Computed values

1. diamond cubic Si (space group Fd-3m), Ta on Si's site, in its lowest form at each charge: HSE lowest principal value of the elastic dipole (positive if it expands the crystal) (charge +1, Fermi level at the valence band top) -10.7 eV, middle principal value of the elastic dipole (positive if it expands the crystal) (charge +1, Fermi level at the valence band top) 6.1 eV, highest principal value of the elastic dipole (positive if it expands the crystal) (charge +1, Fermi level at the valence band top) 6.1 eV
2. C (space group No. 227), N interstitial, in its lowest form at each charge: HSE lowest principal value of the elastic dipole (positive if it expands the crystal) (charge +1, Fermi level at the valence band top) 8.3 eV, middle principal value of the elastic dipole (positive if it expands the crystal) (charge +1, Fermi level at the valence band top) 20.5 eV, highest principal value of the elastic dipole (positive if it expands the crystal) (charge +1, Fermi level at the valence band top) 56.0 eV
3. alpha-quartz SiO$_{2}$, O self-interstitial, in its lowest form at each charge: DD-r²SCAN (remark: the supercell may bias an open shell's anisotropy; not checked against measurements) lowest principal value of the elastic dipole (positive if it expands the crystal) (charge -1, Fermi level at the valence band top) -2.2 eV, middle principal value of the elastic dipole (positive if it expands the crystal) (charge -1, Fermi level at the valence band top) 1.1 eV, highest principal value of the elastic dipole (positive if it expands the crystal) (charge -1, Fermi level at the valence band top) 7.5 eV
4. ZrSiO4 (space group I41/amd), vacancy of O next to a vacancy of Zr, in its lowest form at each charge: HSE (remark: not checked against measurements) lowest principal value of the elastic dipole (positive if it expands the crystal) (charge -2, Fermi level at the valence band top) 8.5 eV, middle principal value of the elastic dipole (positive if it expands the crystal) (charge -2, Fermi level at the valence band top) 11.8 eV, highest principal value of the elastic dipole (positive if it expands the crystal) (charge -2, Fermi level at the valence band top) 25.3 eV
5. CuAu-type In$_{0.5}$Ga$_{0.5}$As, defect pair of the H interstitial and the H interstitial, an ordered alloy, in its lowest form at each charge: r²SCAN (remark: not checked against measurements) lowest principal value of the elastic dipole (positive if it expands the crystal) (charge 0) 2.4 eV, middle principal value of the elastic dipole (positive if it expands the crystal) (charge 0) 2.4 eV, highest principal value of the elastic dipole (positive if it expands the crystal) (charge 0) 2.7 eV
6. diamond-cubic Ge, defect pair of a substitutional B atom and the O interstitial, in its lowest form at each charge: DD-r²SCAN lowest principal value of the elastic dipole (positive if it expands the crystal) (charge -1, Fermi level at the valence band top) -6.2 eV, middle principal value of the elastic dipole (positive if it expands the crystal) (charge -1, Fermi level at the valence band top) -6.1 eV, highest principal value of the elastic dipole (positive if it expands the crystal) (charge -1, Fermi level at the valence band top) 6.8 eV
7. 4H-SiC (space group No. 186), defect pair of a F dopant on a C site and a P dopant on a Si site, in its lowest form at each charge: DD-r²SCAN (remark: not checked against measurements) lowest principal value of the elastic dipole (positive if it expands the crystal) (charge +1, Fermi level at the valence band top) -0.4 eV, middle principal value of the elastic dipole (positive if it expands the crystal) (charge +1, Fermi level at the valence band top) 9.0 eV, highest principal value of the elastic dipole (positive if it expands the crystal) (charge +1, Fermi level at the valence band top) 16.2 eV
8. wurtzite ZnO (space group P63mc), F on O's site next to Li on Zn's site, in its lowest form at each charge: DD-r²SCAN (remark: not checked against measurements) lowest principal value of the elastic dipole (positive if it expands the crystal) (charge 0) -0.5 eV, middle principal value of the elastic dipole (positive if it expands the crystal) (charge 0) 0.0 eV, highest principal value of the elastic dipole (positive if it expands the crystal) (charge 0) 0.8 eV
9. B1 MgO, defect pair of an In dopant on a Mg site and a Mg monovacancy, in the lowest form on its migration path: r²SCAN (remark: a rival form or path lies close; not checked against measurements) lowest principal value of the elastic dipole (positive if it expands the crystal) (charge -1, Fermi level at the valence band top) 7.4 eV, middle principal value of the elastic dipole (positive if it expands the crystal) (charge -1, Fermi level at the valence band top) 9.3 eV, highest principal value of the elastic dipole (positive if it expands the crystal) (charge -1, Fermi level at the valence band top) 9.4 eV
10. baddeleyite (ZrO$_{2}$), defect pair of an Al dopant on a Zr site and the H interstitial, in its lowest form at each charge: HSE (remark: not checked against measurements) lowest principal value of the elastic dipole (positive if it expands the crystal) (charge 0) -11.3 eV, middle principal value of the elastic dipole (positive if it expands the crystal) (charge 0) -4.1 eV, highest principal value of the elastic dipole (positive if it expands the crystal) (charge 0) 1.7 eV
11. ordered Hf$_{0.5}$Zr$_{0.5}$O$_{2}$ (space group No. 7), Cr dopant on a Hf site, an ordered alloy, in its lowest form at each charge: r²SCAN (remark: the supercell may bias an open shell's anisotropy; not checked against measurements) lowest principal value of the elastic dipole (positive if it expands the crystal) (charge -1, Fermi level at the valence band top) -4.0 eV, middle principal value of the elastic dipole (positive if it expands the crystal) (charge -1, Fermi level at the valence band top) -3.0 eV, highest principal value of the elastic dipole (positive if it expands the crystal) (charge -1, Fermi level at the valence band top) 3.4 eV
12. MnP-type NiSi (space group No. 62), Cd dopant on a Ni site: r²SCAN (remark: not checked against measurements) lowest principal value of the elastic dipole (positive if it expands the crystal) 12.1 eV, middle principal value of the elastic dipole (positive if it expands the crystal) 16.4 eV, highest principal value of the elastic dipole (positive if it expands the crystal) 16.5 eV
13. α-GaN, P dopant on a Ga site, in its lowest form at each charge: r²SCAN (remark: not checked against measurements) lowest principal value of the elastic dipole (positive if it expands the crystal) (charge +2, Fermi level at the valence band top) -9.6 eV, middle principal value of the elastic dipole (positive if it expands the crystal) (charge +2, Fermi level at the valence band top) -3.7 eV, highest principal value of the elastic dipole (positive if it expands the crystal) (charge +2, Fermi level at the valence band top) -3.7 eV
14. InGaZnO4 (space group P2/m), vacancy of Ga next to interstitial H, with its cations ordered, in its lowest form at each charge: r²SCAN (remark: not checked against measurements) lowest principal value of the elastic dipole (positive if it expands the crystal) (charge -2, Fermi level at the valence band top) -5.3 eV, middle principal value of the elastic dipole (positive if it expands the crystal) (charge -2, Fermi level at the valence band top) 2.6 eV, highest principal value of the elastic dipole (positive if it expands the crystal) (charge -2, Fermi level at the valence band top) 6.7 eV
15. polar orthorhombic HfO$_{2}$ (space group No. 29), As interstitial, in the lowest form on its migration path: HSE (remark: a rival form or path lies close; not checked against measurements) lowest principal value of the elastic dipole (positive if it expands the crystal) (charge -1, Fermi level at the valence band top) 20.6 eV, middle principal value of the elastic dipole (positive if it expands the crystal) (charge -1, Fermi level at the valence band top) 34.2 eV, highest principal value of the elastic dipole (positive if it expands the crystal) (charge -1, Fermi level at the valence band top) 39.7 eV
16. c-In$_{2}$O$_{3}$, Hg dopant on an In site, in its lowest form at each charge: r²SCAN (remark: not checked against measurements) lowest principal value of the elastic dipole (positive if it expands the crystal) (charge +1, Fermi level at the valence band top) -0.5 eV, middle principal value of the elastic dipole (positive if it expands the crystal) (charge +1, Fermi level at the valence band top) 4.6 eV, highest principal value of the elastic dipole (positive if it expands the crystal) (charge +1, Fermi level at the valence band top) 8.2 eV
17. corundum (Al$_{2}$O$_{3}$), defect pair of a N dopant on an O site and a N dopant on an O site, in its lowest form at each charge: HSE (remark: not checked against measurements) lowest principal value of the elastic dipole (positive if it expands the crystal) (charge 0) -3.1 eV, middle principal value of the elastic dipole (positive if it expands the crystal) (charge 0) 9.7 eV, highest principal value of the elastic dipole (positive if it expands the crystal) (charge 0) 12.5 eV
18. hexagonal La2O3 (space group P-3m1), F on O's site next to Si on La's site, in its lowest form at each charge: DD-r²SCAN (remark: not checked against measurements) lowest principal value of the elastic dipole (positive if it expands the crystal) (charge 0) -1.1 eV, middle principal value of the elastic dipole (positive if it expands the crystal) (charge 0) 0.1 eV, highest principal value of the elastic dipole (positive if it expands the crystal) (charge 0) 6.1 eV
19. beta-Si$_{3}$N$_{4}$, Ti interstitial, in the lowest form on its migration path: HSE (remark: the supercell may bias an open shell's anisotropy; not checked against measurements) lowest principal value of the elastic dipole (positive if it expands the crystal) (charge +2, Fermi level at the valence band top) 1.3 eV, middle principal value of the elastic dipole (positive if it expands the crystal) (charge +2, Fermi level at the valence band top) 5.8 eV, highest principal value of the elastic dipole (positive if it expands the crystal) (charge +2, Fermi level at the valence band top) 5.8 eV
20. anatase TiO2 (space group I41/amd), interstitial F, in the lowest form on its migration path: GGA-PBEsol (remark: a rival form or path lies close; not checked against measurements) lowest principal value of the elastic dipole (positive if it expands the crystal) (charge +1, Fermi level at the valence band top) 4.8 eV, middle principal value of the elastic dipole (positive if it expands the crystal) (charge +1, Fermi level at the valence band top) 6.0 eV, highest principal value of the elastic dipole (positive if it expands the crystal) (charge +1, Fermi level at the valence band top) 6.4 eV
21. alpha-Ti (space group No. 194), substitutional W atom: r²SCAN (remark: the same calculation in PBEsol missed its lab check) lowest principal value of the elastic dipole (positive if it expands the crystal) -4.2 eV, middle principal value of the elastic dipole (positive if it expands the crystal) -1.2 eV, highest principal value of the elastic dipole (positive if it expands the crystal) 0.5 eV
22. ZB GaAs, defect pair of a Si dopant on a Ga site and a Ga monovacancy, in the lowest form on its migration path: HSE (remark: the same calculation in r2SCAN missed its lab check) lowest principal value of the elastic dipole (positive if it expands the crystal) (charge -2, Fermi level at the valence band top) -9.3 eV, middle principal value of the elastic dipole (positive if it expands the crystal) (charge -2, Fermi level at the valence band top) -8.9 eV, highest principal value of the elastic dipole (positive if it expands the crystal) (charge -2, Fermi level at the valence band top) -7.7 eV
23. wurtzite AlN (space group No. 186), Sb dopant on a N site, in its lowest form at each charge: HSE (remark: not checked against measurements) lowest principal value of the elastic dipole (positive if it expands the crystal) (charge 0) 29.8 eV, middle principal value of the elastic dipole (positive if it expands the crystal) (charge 0) 32.8 eV, highest principal value of the elastic dipole (positive if it expands the crystal) (charge 0) 32.8 eV
24. zinc-blende Si$_{0.5}$Ge$_{0.5}$, Mn interstitial, an ordered alloy, in its lowest form at each charge: r²SCAN (remark: the spin is unsure; not checked against measurements) lowest principal value of the elastic dipole (positive if it expands the crystal) (charge 0) 1.8 eV, middle principal value of the elastic dipole (positive if it expands the crystal) (charge 0) 1.8 eV, highest principal value of the elastic dipole (positive if it expands the crystal) (charge 0) 4.2 eV
25. β-Ga$_{2}$O$_{3}$, defect pair of a C dopant on an O site and a Mg dopant on a Ga site, in its lowest form at each charge: DD-r²SCAN (remark: the supercell may bias an open shell's anisotropy; not checked against measurements) lowest principal value of the elastic dipole (positive if it expands the crystal) (charge 0) -0.7 eV, middle principal value of the elastic dipole (positive if it expands the crystal) (charge 0) 10.9 eV, highest principal value of the elastic dipole (positive if it expands the crystal) (charge 0) 13.6 eV
26. cubic BN, defect pair of a C dopant on a B site and a N monovacancy, in its lowest form at each charge: r²SCAN (remark: the pair may not be bound; not checked against measurements) lowest principal value of the elastic dipole (positive if it expands the crystal) (charge +2, Fermi level at the valence band top) -1.2 eV, middle principal value of the elastic dipole (positive if it expands the crystal) (charge +2, Fermi level at the valence band top) 0.3 eV, highest principal value of the elastic dipole (positive if it expands the crystal) (charge +2, Fermi level at the valence band top) 0.3 eV
27. rock-salt TiN (space group No. 225), defect pair of a S dopant on a N site and a N monovacancy, in the lowest form on its migration path: r²SCAN (remark: a rival form or path lies close; not checked against measurements) lowest principal value of the elastic dipole (positive if it expands the crystal) 18.0 eV, middle principal value of the elastic dipole (positive if it expands the crystal) 19.9 eV, highest principal value of the elastic dipole (positive if it expands the crystal) 21.6 eV
28. C54 TiSi$_{2}$, B interstitial, in the lowest form on its migration path: GGA-PBEsol (remark: not checked against measurements) lowest principal value of the elastic dipole (positive if it expands the crystal) 0.9 eV, middle principal value of the elastic dipole (positive if it expands the crystal) 5.9 eV, highest principal value of the elastic dipole (positive if it expands the crystal) 6.6 eV
29. Cu (space group Fm-3m), Au on Cu's site next to a vacancy of Cu, in the lowest form on its migration path: RPBE (remark: a rival form or path lies close; the same calculation in PBEsol missed its lab check) lowest principal value of the elastic dipole (positive if it expands the crystal) 1.2 eV, middle principal value of the elastic dipole (positive if it expands the crystal) 2.4 eV, highest principal value of the elastic dipole (positive if it expands the crystal) 2.7 eV
30. zinc-blende AlAs (space group F-43m), interstitial P, in the lowest form on its migration path: HSE (remark: not checked against measurements) lowest principal value of the elastic dipole (positive if it expands the crystal) (charge -1, Fermi level at the valence band top) 1.6 eV, middle principal value of the elastic dipole (positive if it expands the crystal) (charge -1, Fermi level at the valence band top) 10.8 eV, highest principal value of the elastic dipole (positive if it expands the crystal) (charge -1, Fermi level at the valence band top) 14.3 eV
31. sinoite (Si$_{2}$N$_{2}$O), defect pair of a F dopant on an O site and the H interstitial, in its lowest form at each charge: HSE (remark: not checked against measurements) lowest principal value of the elastic dipole (positive if it expands the crystal) (charge -2, Fermi level at the valence band top) -7.1 eV, middle principal value of the elastic dipole (positive if it expands the crystal) (charge -2, Fermi level at the valence band top) 4.7 eV, highest principal value of the elastic dipole (positive if it expands the crystal) (charge -2, Fermi level at the valence band top) 9.6 eV
32. theta-CuAl$_{2}$, Ni dopant on a Cu site: r²SCAN (remark: not checked against measurements) lowest principal value of the elastic dipole (positive if it expands the crystal) -2.4 eV, middle principal value of the elastic dipole (positive if it expands the crystal) -1.8 eV, highest principal value of the elastic dipole (positive if it expands the crystal) -1.8 eV